DFT results

r2SCAN+rVV10 gives the etch step (*Si)2(*SiH)Si(NH2) + HF(g) + H2O(g) → (*Si)2SiF(NH2) + *SiH2 + H2O(g) (HF breaking the Si-Si dimer bond, with H2O as the proton's relay) on (NH2 + H)/Si(100)-(2×1) (one pair on each dimer, every NH2 on the same side of the row) (in-plane cell area of 1.18 nm²) a Si-F distance at the transition state (a bond that the reaction forms) of 1.87 Å, a O-H distance at the transition state (a bond that the reaction forms) of 1.07 Å, a Si-H distance at the transition state (a bond that the reaction forms) of 2.05 Å, a scissile F–H bond length in the transition structure of 1.34 angstrom, a scissile O–H bond length in the transition structure of 1.10 angstrom and a TS bond distance of the Si–Si bond cleaved in the reaction of 3.04 angstrom.

r2SCAN+rVV10 gives the etch step (*O)2SiF2 + COF2(g) → (*O)SiF3 + *OCOF (COF2 breaking the Si-O back bond; once the site has reacted with 1 HF) on α-cristobalite SiO2(101) at a single-silanol coverage of 4.9 groups/nm² (in-plane cell area of 1.63 nm²) a Si-F distance at the transition state (a bond that the reaction forms) of 1.83 Å, a O-C distance at the transition state (a bond that the reaction forms) of 1.72 Å, a scissile F–C bond length in the transition structure of 1.67 angstrom, a scissile Si–O bond length in the transition structure of 1.76 angstrom and a lower bound on the magnitude of the TS imaginary frequency of 282 cm⁻¹.